Simulation summary

Compound & Space group & System & Method & Result \\
\hline
(110)-oriented SrCaSn surface & No. 216 & 10.9 Å film & PBEsol & theoretical band gap 0.45 eV \\
Nb6IrSn & Pm-3 & Ga substituting for Sn, 1 in 4 & mBEEF & density of states within about 0.4 eV of the Fermi level 0.989 states/eV per atom \\